Computed values

HSE predicts that Sc6SiGeC2 (Fm-3m) (+1.6% biaxial strain in the (001) plane) has a density of states within about 0.2 eV of the Fermi level of 0.401 states/eV per atom, an energy relative to the unstrained cell of 7.872 meV/atom and a mean in-plane stress, positive in tension of 4.379 GPa. r2SCAN+rVV10 predicts that AgNi2VS4 (P-42m) (+1.2% uniaxial strain along [110]) has a density of states within about 0.2 eV of the Fermi level of 0.535 states/eV per atom, a spin polarisation near the Fermi level of -96.09 %, a largest spin moment on one atom of 0.738 μB, an energy relative to the unstrained cell of 0.161 meV/atom and a uniaxial stress, positive in tension of 0.252 GPa. GGA-PBEsol predicts that tetragonal PtNiAl₂ (I4̄m2) has a density of states within about 0.2 eV of the Fermi level of 0.242 states/eV per atom, a mean Fermi velocity of 7.633 10⁵ m/s, a shear modulus (Hill average) of 52.83 GPa, a Young's modulus (Hill average) of 144.8 GPa, a Drude plasma energy (mean over directions) of 5.528 eV and a Drude plasma energy (in the basal plane) of 6.110 eV. TM gives tetragonal BaLa₂YRu (P4/mmm) a density of states within about 0.2 eV of the Fermi level of 1.225 states/eV per atom. HSE gives trigonal Mo₂Ru (P3̄m1) a density of states within about 0.2 eV of the Fermi level of 0.840 states/eV per atom. r²SCAN gives orthorhombic Y₂Ni₂Al (Immm) a density of states within about 0.2 eV of the Fermi level of 0.657 states/eV per atom. r²SCAN gives hexagonal Ga₂O (P6₃mc) a density of states within about 0.2 eV of the Fermi level of 0.115 states/eV per atom. rMS-RPBEl predicts that D03 Fe₃Si (-3.6% axial strain along [110] at fixed cross-section) has a density of states within about 0.2 eV of the Fermi level of 0.812 states/eV per atom, a mean Fermi velocity of 2.226 10⁵ m/s, a spin polarisation near the Fermi level of 12.49 %, a largest spin moment on one atom of 2.514 μB and a uniaxial stress, positive in tension of -17.16 GPa. In experiments on unstrained Fe3Si (DO3, Fm-3m), the ordered moment is 2.2 μB (for Fe, Fe [B] site, 8 Fe neighbours). DFT-LDA gives rhombohedral LaPd₄Al₃ (R3̄m) a density of states within about 0.2 eV of the Fermi level of 0.514 states/eV per atom. GGA-PBEsol gives cubic Li₂IrGa (F4̄3m) a density of states within about 0.2 eV of the Fermi level of 0.286 states/eV per atom, a mean Fermi velocity of 8.358 10⁵ m/s, a Drude plasma energy (mean over directions) of 6.573 eV and a resistivity times mean free path, ρλ (mean over directions) of 10.11 10⁻¹⁶ Ω m². r²SCAN predicts that orthorhombic BaGa₂Al₄ (Cmmm) has a density of states within about 0.2 eV of the Fermi level of 0.279 states/eV per atom. r²SCAN predicts that CuPO2 (I-42d) has a density of states within about 0.2 eV of the Fermi level of 0.375 states/eV per atom. r²SCAN predicts that Au4Si (I-42m) (-1.5% uniaxial strain along [110]) has a density of states within about 0.2 eV of the Fermi level of 0.105 states/eV per atom, an energy relative to the unstrained cell of 0.282 meV/atom and a uniaxial stress, positive in tension of -0.397 GPa. GGA-PBEsol predicts that La2Ge2Se (R-3m) (+2.25% shear strain between [0001] and [11-20]) has a density of states within about 0.2 eV of the Fermi level of 0.367 states/eV per atom, an energy relative to the unstrained cell of 2.015 meV/atom and a shear stress of 1.146 GPa. HISS gives orthorhombic V₆AlZn (Amm2) (constrained to the V₆AlSn lattice) a density of states within about 0.2 eV of the Fermi level of 0.605 states/eV per atom. revTPSS gives trigonal SnSi₇ (P3m1) (under biaxial strain of +3.6% in the (0001) plane) a density of states within about 0.2 eV of the Fermi level of 0.070 states/eV per atom. HLE17 gives orthorhombic TiWPtAl₃ (Amm2) (-3% [010] uniaxial strain) a density of states within about 0.2 eV of the Fermi level of 0.386 states/eV per atom. DFT-LDA gives tetragonal CaPd₂PGe (I4mm) a density of states within about 0.2 eV of the Fermi level of 0.478 states/eV per atom. vdW-DF-cx gives rhombohedral La₂Rh₃Ge (R3̄m) a density of states within about 0.2 eV of the Fermi level of 0.516 states/eV per atom. HSE predicts that tetragonal BaCd₂AgGe (I4mm) has a density of states within about 0.2 eV of the Fermi level of 0.319 states/eV per atom. r²SCAN predicts that trigonal CsLiZnF₆ (P312) (under +1.5% shear between [112̄0] and [11̄00]) has a density of states within about 0.2 eV of the Fermi level of 1.113 states/eV per atom, an energy relative to the unstrained cell of 0.083 meV/atom and a shear stress of 0.118 GPa. HSE gives orthorhombic Nb₅Zn (Cmmm) a density of states within about 0.2 eV of the Fermi level of 0.835 states/eV per atom. HSE gives orthorhombic Ca₂IrSi (Amm2) a density of states within about 0.2 eV of the Fermi level of 0.375 states/eV per atom and a mean Fermi velocity of 4.931 10⁵ m/s. HSE gives Nb4GePN2 (P-6m2) a density of states within about 0.2 eV of the Fermi level of 0.398 states/eV per atom.